DFT results

When the (100) surface of HfTiO₄ (#51) (t_film = 3.9 Å) is calculated with MACE-MPA-0 (machine-learned potential), the surface energy is 0.6 J/m2.
When Co₂PtPd (#47) is calculated with PBE, the net magnetic moment is 1.1 μB/atom.
When the (100) surface of MoSiO4 (Cmmm) (12.7 Å film) is calculated with PBE, the density of states within about 0.2 eV of the Fermi level is 0.187 states/eV per atom.
When a sheet of Sb₄S₃Te₃ (#8) (2-layer stack) is calculated with r²SCAN+rVV10, the ionization energy is 5.0 eV.